Within ωB97M-V/SMD//B3LYP-D4 with no outer waters, [Ge(C<sub>3</sub>H<sub>2</sub>O<sub>4</sub>)(H<sub>2</sub>O)] (solvent: water) (trigonal pyramidal, singlet, ligand bound by 2 carboxyl O; ligand, in any protonation state: malonate) is found to have an intrinsic atomic orbital partial charge on germanium of 0.98 e, an IAO charge of malonate of -1.21 e, a net IAO charge on the coordinated water molecule of 0.23 e and a q<sub>IAO</sub>(most positive H) of 0.449 e.